Calculated properties

Task: estimate the LDA result for the (11-20) surface of SnGeSSe [R3m] (6.0 Å film) (remark: doubtful: it includes the strain energy of another functional's geometry).
Answer: γ_surf 0.49 J/m2

Task: estimate the PBE result for the (001) face of B20 RuSi (d_slab = 11.8 Å).
Answer: γ_surf 2.11 J/m2

Task: estimate the PBEsol result for the (11-20) face of ordered LiCd0.5Zn0.5P [R3m] (d_slab = 4.2 Å) (remark: doubtful: it includes the strain energy of another functional's geometry).
Answer: γ_surf 0.57 J/m2

Task: estimate the MACE-MPA-0 (machine-learned potential) result for the (11-20) surface of C3Si5 [R3m] (6.4 Å film).
Answer: γ_surf 1.28 J/m2

Task: estimate the r²SCAN result for the (11-20) face of AgCuAl3 [P3m1] (d_slab = 4.2 Å).
Answer: γ_surf 0.93 J/m2

Task: estimate the PBEsol result for the (010) face of TiCoSi [Pnma] (d_slab = 3.7 Å).
Answer: γ_surf 2.59 J/m2

Q: What does PBE give for the (001) face of CdSnO3 [C2/m] (d_slab = 14.4 Å)?
A: The γ_surf is 0.83 J/m2.

Q: What does SevenNet-l3i5 (machine-learned potential) give for the (11-20) face of GeSiCSn [R3m] (d_slab = 5.7 Å)?
A: The γ_surf is 0.93 J/m2.

Task: estimate the PET-OMat-S (machine-learned potential) result for the (010) face of CrTaO4 [Cmmm] (d_slab = 9.8 Å).
Answer: γ_surf 0.62 J/m2

Q: What does SevenNet-l3i5 (machine-learned potential) give for the (001) face of IrCoSi2 [P21] (d_slab = 13.7 Å)?
A: The γ_surf is 1.17 J/m2.

Task: estimate the PBE result for the (110) face of rock salt BaO [Fm-3m] (d_slab = 9.8 Å) (remark: doubtful: it includes the strain energy of another functional's geometry).
Answer: γ_surf 0.79 J/m2

Task: estimate the PET-OMAD-S (machine-learned potential) result for the (010) face of TaW2Mo2 [Fmm2] (d_slab = 9.1 Å).
Answer: γ_surf 3.10 J/m2

Q: What does MACE-MPA-0 (machine-learned potential) give for the (111) face of CaF2-type CoSi2 (d_slab = 18.3 Å)?
A: The γ_surf is 1.51 J/m2.

Q: What does PBE give for the (100) face of Ti2Co4AgAl [Cmmm] (d_slab = 9.1 Å) (remark: doubtful: it includes the strain energy of another functional's geometry)?
A: The γ_surf is 2.22 J/m2.

Task: estimate the PBE+D3(BJ) result for the (110) face of B2 AuMg [Pm-3m] (d_slab = 18.4 Å) (remark: doubtful: it includes the strain energy of another functional's geometry).
Answer: γ_surf 1.35 J/m2

Q: What does PBE give for the (100) face of HfNi2Si2 [I4/mmm] (d_slab = 5.6 Å)?
A: The γ_surf is 2.20 J/m2.